{"compound": "(111)-oriented TiN with O on every N site of the next growth layer and H attached to one of every three such O atoms", "system": "surface Ti atom (bonded to 2 O and 3 N, and to O of the adsorbate; 1.1 Å below the adsorbate-free surface's top heavy atom; one of 2 alike) beside adsorbed atomic O, coverage 1.08 × 10¹⁴ cm⁻²", "method": "PBEsol ΔSCF on r2SCAN+rVV10 geometries", "remark": "its lab check passed, but had no case like this; an idealized termination; a bond of the surface opens", "Ti 2p3/2 core-level shift with respect to the substrate line [eV]": 0.36}
{"compound": "clean C54-TiSi₂(001)", "system": "surface Ti atom (bonded to 8 Si, and to F of the adsorbate; level with the adsorbate-free surface's top heavy atom) beside intact adsorbed hexafluoroacetylacetone (enol), coverage 0.64 × 10¹⁴ cm⁻²", "method": "RPBE ΔSCF on r2SCAN+rVV10 geometries", "remark": "its lab check passed, but had no case like this; the thin slab distorts; the surface is metastable, as it has a lower form", "Ti 2p3/2 core-level shift with respect to the substrate line [eV]": 0.49}
{"compound": "hydroxylated (001) surface of anatase TiO₂ with 4.7 terminal OH groups per nm²", "system": "surface Ti atom (bonded to 5 O, and to N of the adsorbate; 1.5 Å below the adsorbate-free surface's top heavy atom) beside intact adsorbed SiMe3(NMe2), coverage 0.78 × 10¹⁴ cm⁻²", "method": "HSE06 ΔSCF on r2SCAN+rVV10 geometries", "remark": "its lab check passed, but had no case like this; the real surface's full reconstruction is left out; at best metastable, as a reacted form is lower; less sure for a transition metal in a compound", "Ti 2p3/2 core-level shift with respect to the substrate line [eV]": -0.24}